compound  symmetry  case  method  remark  shortest Re–neighbor distance in the first coordination shell [Å]
W2ReO9  Cmmm  +1.5% uniaxial strain along [100]  GGA-PBE  doubtful  1.894